{"compound": "Ba2Pd6PtSi", "space_group": "C2/m", "method": "DFT-r2SCAN", "avg. Bader charge (Ba) [e]": 1.33, "avg. Bader charge (Pd) [e]": -0.47, "avg. Bader charge (Pt) [e]": -0.76, "avg. Bader charge (Si) [e]": 0.91}
{"compound": "K3AsO3Se", "space_group": "P21/m", "method": "DFT-r2SCAN", "nearest-neighbour As–O distance [angstrom]": 1.69, "nearest-neighbour As–Se distance [angstrom]": 2.35, "nearest-neighbour K–O distance [angstrom]": 2.62}
{"compound": "MoO(PO4)", "space_group": "P-1", "method": "r2SCAN+U", "electron DOS effective mass [m₀]": 2.9, "conduction band effective density of states Nc at 300 K [cm^-3]": 1.2e+20, "spacing of the two lowest conduction bands in the spin channel of the CBM [eV]": 0.13, "effective mass of holes [m₀]": 6.3, "m*_DOS,h [m₀]": 7.6, "effective valence band density of states (300 K) [cm^-3]": 5.3e+20}
{"compound": "Ag4MgMo2Te8O24", "space_group": "P1", "method": "r2SCAN+U shifted to the HSE06 gap", "index of refraction at 39° to the a-axis for a wavelength of 589 nm": 2.28, "refractive index for 589 nm light polarised at an angle of 25° to the b-axis": 2.34, "principal refractive index at 589 nm (axis inclined 43° to c)": 2.44}
{"compound": "BiZnIn2O6", "space_group": "R3", "method": "DFT-HSE06", "calculated band-gap energy [eV]": 0.78}
{"compound": "U2ReSi3", "space_group": "P63/mmc", "method": "DFT-r2SCAN", "g(EF) [per eV per atom]": 1.05}
{"compound": "NaBa4B10O18ClF2", "space_group": "P21/c", "method": "DFT-r2SCAN", "electron DOS effective mass [m₀]": 0.80, "conduction band effective density of states Nc at 300 K [cm^-3]": 1.8e+19, "energy offset of the second conduction band from the first [eV]": 0.28, "effective mass of holes [m₀]": 5.9, "m*_DOS,h [m₀]": 6.2, "effective valence band density of states (300 K) [cm^-3]": 3.9e+20}
{"compound": "C16H10AgClN4O6", "space_group": "P-1", "method": "r2SCAN+rVV10", "nearest-neighbour O–H distance [angstrom]": 0.97, "nearest-neighbour C–H distance [angstrom]": 1.08, "nearest-neighbour C–N distance [angstrom]": 1.16, "nearest-neighbour C–O distance [angstrom]": 1.35, "nearest-neighbour spacing d(C–C) [angstrom]": 1.38, "nearest-neighbour O–Cl distance [angstrom]": 1.44}
{"compound": "UCo", "space_group": "I213", "method": "DFT-r2SCAN", "B/G": 2.96, "speed of longitudinal sound waves [km s⁻¹]": 4.36, "transverse elastic wave velocity vt [km s⁻¹]": 2.11, "average sound speed v_avg [km s⁻¹]": 2.37, "θ_Debye [K]": 284, "κL,min [W/m-K]": 0.77}
{"compound": "RaYbSi4N7", "space_group": "P63mc", "method": "DFT-r2SCAN", "volume [Å^3/atom]": 12.1}
{"compound": "ScPt2ZnGa2", "space_group": "P-3m1", "method": "DFT-r2SCAN", "reflectivity (450 nm) [%]": 46, "reflectivity (550 nm) [%]": 51, "reflectivity (633 nm) [%]": 54, "reflectivity (650 nm) [%]": 57}
{"compound": "InS", "space_group": "P-6m2", "method": "r2SCAN+rVV10", "nearest-neighbour In–S distance [angstrom]": 2.52}
{"compound": "CsK2PdF5", "space_group": "P4/mbm", "method": "DFT-r2SCAN", "shear modulus μ [GPa]": 16.2, "Young's modulus (Y) [GPa]": 41.6, "Poisson's coefficient ν": 0.28, "mass per unit volume [g cm⁻³]": 4.12, "B [GPa]": 31.4, "Ranganathan–Ostoja-Starzewski anisotropy index": 0.12}
{"compound": "SrCaS6", "space_group": "C2", "method": "DFT-r2SCAN", "avg. Bader charge (Sr) [e]": 1.57, "avg. Bader charge (Ca) [e]": 1.55, "avg. Bader charge (S) [e]": -0.52}
{"compound": "BaV3(BO3)4", "space_group": "P1", "method": "r2SCAN+U", "net magnetic moment μ [μ_B/atom]": 0.25}
{"compound": "Ni5Pt", "space_group": "P4/mmm", "method": "DFT-r2SCAN", "incompressibility [GPa]": 222}
{"compound": "BaSn4Sb2", "space_group": "R-3m", "method": "r2SCAN+rVV10", "remark": "metallic, and in good metals electrons carry most of the heat", "B/G": 3.44, "speed of longitudinal sound waves [km s⁻¹]": 2.59, "transverse elastic wave velocity vt [km s⁻¹]": 1.18, "average sound speed v_avg [km s⁻¹]": 1.33, "θ_Debye [K]": 125, "κL,min [W/m-K]": 0.27}
{"compound": "BaYb2O4", "space_group": "Pnma", "method": "DFT-r2SCAN", "m*h,b [m₀]": 1.4, "hole effective mass along c [m₀]": 3.6, "hole effective mass along [100] [m₀]": 6.4}
{"compound": "TbPdAs", "space_group": "Pnma", "method": "DFT-r2SCAN", "avg. Bader charge (Tb) [e]": 1.62, "avg. Bader charge (Pd) [e]": -0.54, "avg. Bader charge (As) [e]": -1.08}
{"compound": "Li4CoTiO6", "space_group": "C2", "method": "r2SCAN+U", "absolute value of eQV_zz/h at the titanium nucleus [MHz]": 9.62, "frequency of the uppermost Ti NQR line [MHz]": 2.06}
{"compound": "NbWMo", "space_group": "C2/m", "method": "DFT-r2SCAN", "N(EF) with SOC [per eV per atom]": 0.46}
{"compound": "BiSF", "space_group": "P63mc", "method": "r2SCAN shifted to the HSE06 gap", "refractive index extrapolated to infinite wavelength": 2.59, "optical permittivity ε_opt": 6.73, "refractive index at 589 nm": 2.82, "static electronic birefringence": 0.089, "Δn at 589 nm": 0.189, "photon energy at which the direct absorption coefficient reaches 1 μm⁻¹ [eV]": 2.69}
{"compound": "Hf6PdSn2", "space_group": "P-62m", "method": "DFT-r2SCAN", "number of electrons in occupied 5d states per Hf atom": 3.0, "EF-referenced center of mass of the occupied Hf 5d partial DOS [eV]": -1.78, "number of electrons in occupied 4d states per Pd atom": 9.0, "EF-referenced center of mass of the occupied Pd 4d partial DOS [eV]": -4.52, "number of electrons in occupied 5s states per Sn atom": 1.3, "EF-referenced center of mass of the occupied Sn 5s partial DOS [eV]": -8.14}
{"compound": "CaB2S4", "space_group": "Cc", "method": "DFT-r2SCAN", "electron effective mass at 9° from [10−1] [m₀]": 0.73, "electron effective mass at 13° from [101] [m₀]": 1.6, "electron mass parallel to the b-axis [m₀]": 2.2}